Within N12, AuAlTe₂ (space group #122) is found to have an E_form of -0.19 eV atom⁻¹.

the TiCu₃O₄ (010) surface (space group #8) (thickness t = 5.9 Å) was studied in MACE-MPA-0 (machine-learned potential), where its surface energy σ equals 0.37 J m⁻².

Within r2SCAN, a neutral Cu interstitial in RbMg4Sb3 (space group P4/mmm) (32-atom cell) is found to have a calculated maximum gap around the Fermi energy of 0.502 eV and a calculated energy gap between occupied and unoccupied states of 0.000 eV.

A (001)-oriented film of strontium nitride fluoride (thickness ≈ 13 Å, Cl substituted for the outermost F) was studied in HISS+SOC, where its calculated band gap equals 2.59 eV.

Within r2SCAN, Sr2MgAu3Al4 (space group C222) is found to have an electronic density of states near the Fermi level (within about 0.4 eV) of 0.463 states/eV per atom.

Within HSEsol, the (10-10) surface of In5Sn (space group R32) (6.6 Å film) is found to have an E_vac − E_F of 4.07 eV.

The (11-20) surface of W2RuNi2Si4 (space group P3m1) (7.8 Å film) was studied in HSE06, where its E_vac − E_F equals 4.60 eV.

Mg₂HgZnSe₄ (space group #82) was studied in PET-OMat-S (machine-learned potential), where its B_0 equals 47 GPa.

Within MEAM (force field), the Ti₅V₇ (10-10) surface (space group #164) (thickness t = 4.3 Å) is found to have a surface energy σ of 2.72 J m⁻².

Within HSE06, the NaSO₄ (001) surface (space group #2) (thickness t = 17.3 Å) is found to have an EA of 1.80 eV.

Within MACE-MPA-0 (machine-learned potential), VPt₃Zn₂ (space group #123) is found to have a mean atomic volume of 14.4 A^3/atom.

Within MVS, the (110) surface of RuRhAl2 (space group Fm-3m) (10.5 Å film) is found to have an E_vac − E_F of 4.74 eV.

Within sX-LDA, the Cd₂ZnS₂Te (100) surface (space group #44) (thickness t = 4.1 Å) is found to have an EA of 3.65 eV.

Within r2SCAN, a (100)-oriented film of RuRh₈ (roughly 8 Å in thickness, a {110} face of the cubic parent, outermost rhodium substituted with cobalt) (remark: doubtful) is found to have an electronic density of states near the Fermi level (within about 0.2 eV) of 1.141 states/eV per atom.

The point defect Se_O (4-fold site) in lutetium orthotantalate (space group #13) (1 of 16 replaced) was studied in Hartree-Fock, where its calculated maximum gap around the Fermi energy equals 11.67 eV and its calculated energy gap between occupied and unoccupied states equals 11.67 eV.

Within WC, the Ta₃MoSi₂ (110) surface (space group #42) (thickness t = 8.7 Å) is found to have an electronic density of states near the Fermi level (within about 0.2 eV) of 0.704 states/eV per atom.